DFT results

Q: What does DFT (r2SCAN) give for CaMgGa6 (#25) (remark: metallic, and in good metals electrons carry most of the heat)?
A: The bulk over shear modulus is 3.60, the longitudinal sound speed is 3.84 km/s, the transverse sound speed is 1.73 km/s, the mean sound speed is 1.95 km/s, the Debye temperature is 215 K and the minimum lattice thermal conductivity is 0.56 W/(m K).

Q: What does r2SCAN+rVV10 give for Ta2SeS3 (P-6m2) (remark: metallic, and in good metals electrons carry most of the heat)?
A: The bulk over shear modulus is 1.77, the longitudinal sound speed is 3.57 km/s, the transverse sound speed is 2.03 km/s, the mean sound speed is 2.25 km/s, the Debye temperature is 246 K and the minimum lattice thermal conductivity is 0.57 W/(m K).